Calculated properties

crystal  symmetry  functional  volume [Å³/atom]
Nb2Cr2CN  P4mm  DFT (r2SCAN)  11.3
Zr3CN2  #12  r²SCAN+D3(BJ)  12.3